{"compound": "indium zirconium fluoride InZrF5", "space_group": "Cm, monoclinic", "method": "r²SCAN", "remark": "doubtful", "electron band mass [m_e]": 2.73}
{"compound": "ScCoIn5", "space_group": "P4/mmm", "method": "HSE", "electronic density of states near the Fermi level (within about 0.4 eV) [states/eV per atom]": 0.303}
{"compound": "beryllium zinc telluride BeZnTe2", "space_group": "Cm, monoclinic", "system": "point defect V_{Te}^× (site 1 of 4), supercell of 32 atoms", "method": "r²SCAN", "average nearest-neighbor outward relaxation at the defect site [Å]": -0.102, "largest atomic shift in the host crystal [Å]": 1.096}
{"compound": "Bi2Se2Te", "space_group": "R3m, rhombohedral", "system": "2D form, 1L", "method": "rVV10", "remark": "doubtful", "EA [eV]": 4.7}
{"compound": "MgPt2In", "space_group": "I4/mmm", "system": "(100) surface, 8.3 Å film", "method": "r2SCAN+rVV10", "remark": "doubtful", "electronic density of states near the Fermi level (within about 0.2 eV) [states/eV per atom]": 0.397}
{"compound": "LaPtSn2 intermetallic", "space_group": "P21/m, monoclinic", "system": "point defect K_{La} (15-fold site), 1 out of 8", "method": "MVS", "electronic density of states near the Fermi level (within about 0.4 eV) [states/eV per atom]": 0.352}
{"compound": "In3Ga2Te5", "space_group": "C2/m", "method": "HISS", "electronic density of states near the Fermi level (within about 0.4 eV) [states/eV per atom]": 0.351}
{"compound": "MgZn3Se2Te2", "space_group": "P3m1", "method": "optB86b-vdW", "calculated largest spacing between adjacent energy levels near the Fermi level [eV]": 0.687, "calculated electronic gap between occupied and empty levels [eV]": 0.687}